β-Si<sub>3</sub>N<sub>4</sub>(0001) functionalized with NH<sub>2</sub> at 6.0/nm² and NH at 6.0/nm², band of the antisymmetric N-H stretch of NH2 bonded to Si (one mode per cell) at the reacting site before the step N-HfCl3* + N2H4 → N-HfCl2(NHNH2)* + HCl (earlier: HfCl4 binds at N-H and loses Cl as HCl), 1.5 nm² cell by GGA-PBEsol (remark: not checked against measurements) → infrared intensity (per cell, field normal to the surface) 2.6 km/mol
Pd2Si [P-62m], interstitial Na by r²SCAN (remark: not checked against measurements) → solution energy (against bulk Na) 1.04 eV
CH3N(CH)CH2 adsorbed on Al-terminated Ni2Al3(10-11) by rev-vdW-DF2 → net Bader charge on the adsorbate -2.24 e, work function change on adsorption (one adsorbate per 1.21 nm²) -0.35 eV, highest harmonic wavenumber of the adsorbate 3015 cm-1
Si<sub>2</sub>Cl<sub>6</sub>/Al(111), clean surface, coverage 0.91 per nm², reacted: split into Si2Cl5 (on Al) and Cl (on Al), 1 Si-Cl bond opened by r2SCAN+rVV10 (remark: this method missed its lab check; other products may be lower) → reactive adsorption energy from the gas (negative if exothermic) -1.20 eV
hydrogen-terminated silicon (110) with one Si-H bond per top-layer atom, etch step (*Si)(*SiH)2Si• + HCl(g) → (*Si)(*SiH)2SiCl + H(g) (the dangling bond taking Cl from HCl), 1.25 nm² cell by RPBE//r2SCAN+rVV10 (remark: not checked against measurements) → adsorption energy before reaction (negative if bound) -0.01 eV, reaction energy (from the separated reactants to the separated products) 0.69 eV
adsorbate-free Ru(0001), band of the in-plane vibration of H bonded to three Ru (the higher in wavenumber of 2 such; one mode per cell) at the reacting site after the step N2H4 → NHNH2* + H* (N2H4 dissociates at a bond to H), 1.0 nm² cell by r2SCAN+rVV10 (remark: not checked against measurements; the product may have lower forms) → infrared intensity (per cell, field normal to the surface) 0.1 km/mol
interstitial H near the interface of HfO<sub>2</sub>/SiO<sub>2</sub> on Si(001), 1.3 Å into the amorphous HfO2 from interface 3, the second interface of SiO2 with HfO2, bonded to 1 O at charge +1, bonded to 2 Hf at charge -1, Fermi level at the VBM of Si, against H2 molecules by HSE (remark: one site in one model; not checked against measurements) → formation energy (charge +1) -0.30 eV
c-BN, Fe<sub>i</sub>, charge +1, 1 unpaired electron, no free-carrier scattering by HSE06 (partly with r2SCAN force constants) + T-matrix and Boltzmann transport (remark: the same calculation in r2SCAN missed its lab check on dopants that give free carriers; the defect's scattering is probably a little low; leaves out scattering by the defect's spin or reorientation; from a small supercell, whose images affect the defect strongly; rough, as a distortion around the defect is nearly unstable) → threshold defect concentration (lowering the lattice thermal conductivity at 300 K by 10%) 1.3e+18 cm⁻³, threshold defect concentration (lowering the lattice thermal conductivity at 300 K by 50%) 1.9e+19 cm⁻³
polar orthorhombic (Pca21) HfO<sub>2</sub> with Eu on 6.25% of the cation sites and compensating vacancies on 1.56% of the O sites, stress-free, one quasi-random Hf30Eu2O63 cell, uniform polarization reversal through the tetragonal structure by HSE06 on r2SCAN+rVV10 geometries (remark: not checked against measurements; the tetragonal structure is distorted) → switching barrier 65.0 meV per formula unit
gaseous WOCl2, name: dichlorooxotungsten by G0W0@ωB97X-D3(BJ)//ωB97X-D3(BJ) (remark: not checked against measurements; a ground state's spin is unsure) → binding energy of occupied level 1 (counted from the highest, with levels of like energy grouped) 8.9 eV, binding energy of occupied level 2 (counted from the highest, with levels of like energy grouped) 10.0 eV, binding energy of occupied level 3 (counted from the highest, with levels of like energy grouped) 12.3 eV, binding energy of occupied level 4 (counted from the highest, with levels of like energy grouped) 12.5 eV, binding energy of occupied level 5 (counted from the highest, with levels of like energy grouped) 12.6 eV, binding energy of occupied level 6 (counted from the highest, with levels of like energy grouped) 12.7 eV
bare Ni(111) substrate, ordered monolayer of the phosphonic acid C11H23O3P (R-PO(OH)2 → RPO3H* + ½ H2, R = undec-10-enyl), 3.85 molecules per nm², 1 per cell by BEEF-vdW on rev-vdW-DF2 geometries (remark: not checked against measurements) → reaction energy per molecule (from the uncoated surface and the gas, negative if favourable) -1.61 eV, work function of the uncoated surface 5.28 eV
α-GaN, (Cd<sub>Ga</sub> + V<sub>Ga</sub>) complex, net spin 2 μB at charge 0 and 3 μB at charge -1, in a metastable form at charge 0 by r²SCAN (remark: the same atoms are lower as another defect; may be a broken-symmetry spin state; the spin is unsure; such values missed their lab check) → emission width at 0 K (electron capture at charge 0) 0.31 eV
adsorbate-free Cu(111), N atom (bonded to 2 C and Zr; N-C 1.45 Å, N-Zr 2.06 Å) of intact adsorbed Zr(NEtMe)4, coverage 0.67 per nm² by r2SCAN ΔSCF on r2SCAN+rVV10 geometries (remark: not checked against measurements) → core-level N 1s binding-energy shift (relative to N bonded to 2 C and Zr in gaseous Zr(NEtMe)4, after adding the adsorbate-free surface's work function) 0.05 eV, initial-state part of the N 1s shift (relative to N bonded to 2 C and Zr in gaseous Zr(NEtMe)4, after adding the adsorbate-free surface's work function) 1.98 eV, final-state (screening) part of the N 1s shift (relative to N bonded to 2 C and Zr in gaseous Zr(NEtMe)4, after adding the adsorbate-free surface's work function) -1.93 eV
gas-phase ligand exchange via proton transfer WBr5 + (CH3)2NNH2 → W(CH3N(CH3)NH)Br4 + HBr by ωB97M-V//ωB97X-D3(BJ) (remark: this method missed its lab check on transition metals' reaction enthalpies; strong spin-orbit coupling is left out) → reaction enthalpy at 298 K -72.4 kJ/mol, Gibbs energy of reaction at 100 °C and 1 bar -59.3 kJ/mol, Gibbs energy of reaction at 200 °C and 1 bar -55.9 kJ/mol, Gibbs energy of reaction at 300 °C and 1 bar -52.8 kJ/mol, Gibbs energy of reaction at 400 °C and 1 bar -49.8 kJ/mol
Gd,F-codoped t-HfO<sub>2</sub> (P42/nmc) with 12.5% Gd on the cation sublattice and 6.25% F on the anion sublattice, stress-free, one quasi-random Hf28Gd4O60F4 cell by r2SCAN+rVV10 (remark: the tetragonal cell is distorted, and is tetragonal only on average) → density 10.138 g/cm³, effective polar phonon frequency 215 cm-1
the reaction cyclo[C(CHCH3)CHCHCHCH]* → cyclo[C(CHCH2)CHCHCHCH]* + H* on Al-terminated NiAl(100) by rev-vdW-DF2 (remark: not checked against measurements) → reaction energy (each species adsorbed separately) -0.37 eV